PBEsol on HSE06 geometries run on c-Si, Ni interstitial next to a substitutional B dopant, charge 0, spin 1/2, about Cs symmetry, nucleus: Si with 4 Si at 2.35 to 2.38 Å, 4.4 Å from the atom with the most spin, mean of 2 alike (remark: another electronic state than HSE06's; the isotropic part lacks core polarization) finished: isotropic ²⁹Si hyperfine coupling a = 0.82 MHz, axial ²⁹Si hyperfine coupling b (A∥ = a + 2b) = 0.29 MHz
DD-PBE0 on HSE06 geometries run on 3C-SiC, Au atom occupying a Si lattice site, 3C polytype, charge -2, spin 1/2, about Cs symmetry, nucleus: Si with 4 C at 1.81 to 1.90 Å, 4.99 Å from the atom with the most spin (remark: the isotropic part lacks core polarization) finished: isotropic ²⁹Si hyperfine coupling a = -10.7 MHz, axial ²⁹Si hyperfine coupling b (A∥ = a + 2b) = -0.79 MHz